Computed values

Within r²SCAN+rVV10, an O atom (in C2H5O; bonded to C, and to Zn of the surface; accepting 2 H bonds from O) of reacted EtOH (split into C2H5O (on Zn) and H (on O)) on hydroxylated (0001) slab of wurtzite ZnO (bridging OH: 5.6 nm⁻²) (coverage 0.92 per nm²) (remark: the slab has an unscreened polarization field; other products may be lower) is found to have a d(O–C) of 1.40 Å, an O–Zn bond length to the surface of 1.96 Å, a shortest H···acceptor distance among hydrogen bonds accepted from O of 1.52 Å and a height above the topmost non-hydrogen atom of the adsorbate-free surface of 0.7 Å.
An O atom (in C6H15O3Si; bonded to C and Si, and to W of the surface; one of 2 alike) of reacted Si(OEt)4 (split into C6H15O3Si (on W) and C2H5O (on W)) on pristine W(110) (coverage 0.88 per nm²) was studied in r²SCAN+rVV10 (remark: other products may be lower), where its d(O–C) equals 1.44 Å, its d(O–Si) equals 1.74 Å, its O–W bond length to the surface equals 2.22 Å and its height above the topmost non-hydrogen atom of the adsorbate-free surface equals 2.3 Å.
An O atom (in C5MoO5; bonded to C and Mo) of reacted Mo(CO)6 (split into C5MoO5 (on Al and Ru) and CO (on Al and Ru)) on pristine RuAl (110) facet (coverage 1.00 per nm²) was studied in r²SCAN+rVV10 (remark: other products may be lower), where its d(O–C) equals 1.22 Å, its d(O–Mo) equals 2.33 Å and its height above the topmost non-hydrogen atom of the adsorbate-free surface equals 2.7 Å.
An O atom (bonded to C; one of 2 alike) of gaseous dicarbonyl(cyclopentadienyl)(ethyl)ruthenium (RuCpEt(CO)2) (isolated molecule) was studied in r²SCAN+rVV10, where its d(O–C) equals 1.15 Å.
An O atom (in CHO2; bonded to C, and to Hf of the surface; one of 2 alike) of reacted HCOOH (split into CHO2 (on Hf) and H (on O)) on hydroxylated monoclinic HfO2(-111), with 2.3 terminal OH and 2.3 bridging OH per nm² (coverage 0.76 per nm²) was studied in r²SCAN+rVV10 (remark: other products may be lower), where its d(O–C) equals 1.25 Å, its O–Hf bond length to the surface equals 2.22 Å and its height above the topmost non-hydrogen atom of the adsorbate-free surface equals 0.3 Å.
An O atom (in C2H3O2, which has no bond to the surface; bonded to C; accepting 2 H bonds from N; one of 2 alike) of reacted acetic acid (split into C2H3O2 (with no bond to the surface) and H (on N)) on NH₂-terminated AlN(0001) with NH₃ replacing NH₂ on one in four of the top Al atoms (coverage 1.00 per nm²) was studied in r²SCAN+rVV10 (remark: the slab has an unscreened polarization field; other products may be lower), where its d(O–C) equals 1.25 Å, its shortest H···acceptor distance among hydrogen bonds accepted from N equals 2.01 Å and its height above the topmost non-hydrogen atom of the adsorbate-free surface equals 2.3 Å.
An O atom (in C5H13O2Si; bonded to C and Si; accepting an H bond from O; one of 2 alike) of the adsorbed product of the step O-H* + Si(nPr)(OMe)3 → O-Si(nPr)(OMe)2* + MeOH on α-cristobalite SiO2(101) with 4.9 single silanols per nm² (coverage 0.61 per nm²) was studied in r²SCAN+rVV10 (remark: the product may have lower forms), where its d(O–C) equals 1.43 Å, its d(O–Si) equals 1.64 Å, its r(H···A) as hydrogen-bond acceptor from O–H equals 1.86 Å and its height above the topmost non-hydrogen atom of the adsorbate-free surface equals 1.4 Å.
Within r²SCAN+rVV10, an O atom (in C5O5W; bonded to C and W) of the adsorbed product of the step W(CO)5* → W(CO)4* + CO* (earlier: W(CO)6 dissociates at its bond to CO) on bare Rh(111) (coverage 1.01 per nm²) (remark: the product may have lower forms) is found to have a d(O–C) of 1.24 Å, a d(O–W) of 2.32 Å and a height above the topmost non-hydrogen atom of the adsorbate-free surface of 2.6 Å.